crystal, symmetry, experimental value, theory, lattice constant a [Å]
HgCr2Se4, Fd-3m, a = 10.753 Å (cubic), vdW-DF2, 11.231